First-principles data

Crystal & Symmetry & Case & Method & Remark & Specific surface energy [J/m2] \\
\hline
Cs$_2$NH$_2$ & C2, monoclinic & (021) surface plane & r2SCAN+rVV10 & - & 0.08 \\
AuHg$_2$ & P6$_3$/mmc, hexagonal & (20$\bar{2}$3) surface plane & r2SCAN+rVV10 & perhaps lowered by a distortion & 0.52 \\
SmRu$_2$Si$_2$ & Pnma, orthorhombic & (102) surface plane & r2SCAN meta-GGA & - & 1.76 \\
La$_2$Pt$_5$B$_2$ & P4/mmm, tetragonal & (001) surface plane & DFT-LDA & - & 1.01 \\
Pt$_8$Cu$_7$In$_3$ & Cmmm, orthorhombic & (221) surface plane & r2SCAN+rVV10 & - & 1.89 \\
MgMnHfO$_4$ & P4$_1$22, tetragonal & (103) surface plane & r2SCAN+U & may be polar & 1.58 \\
NaCu$_3$Zr$_2$O$_6$ & P6$_3$/mcm, hexagonal & (11$\bar{2}$2) surface plane & r2SCAN meta-GGA & - & 1.05 \\
HfZr$_2$P & P4$_2$/n, tetragonal & (100) surface plane & r2SCAN meta-GGA & - & 2.02 \\
Fe7Al & I4/mmm & (110) surface & r2SCAN meta-GGA & - & 2.35 \\
YHf2WRe5 & Cmcm & (311) surface & r2SCAN meta-GGA & - & 2.91 \\
Cu5InSi2Se8 & P1 & (1-11) surface & r2SCAN meta-GGA & - & 0.37 \\
CuCrO4 & P-1 & (02-1) surface & r2SCAN+U+rVV10 & - & 0.51 \\